DFT results

We ran GFN1-xTB (tight binding) on a substitutional tellurium impurity at the selenium site (3-fold site) in GaNb4Se8 (F-43m) (3.12% Te doping) and found that its electronic DOS in a window of about ±0.4 eV centered on the Fermi energy is 0.966 states/eV per atom.
We ran PBE+D2 on V substituting for Mo (site 3 of 4) in MoSSe (P3m1) (25% V) (remark: doubtful: the moment doesn't fit the electron count, so bands are partly filled on this k-mesh) and found that its total magnetic moment per cell is 0.817 μ_B and its maximum local spin moment is 0.703 μ_B.
We ran r²SCAN+rVV10 on TiTaO4 (I41md) and found that its electronic DOS in a window of about ±0.4 eV centered on the Fermi energy is 0.217 states/eV per atom, its spin polarization near E_F is 79.81 % and its maximum local spin moment is 0.614 μ_B.
We ran DFT-PBEsol on a substitutional tin impurity at the tantalum site (site 1 of 2) in LiAgTa2O6 (R3) (on 1 of 8 sublattice sites) and found that its maximum local spin moment is 0.154 μ_B.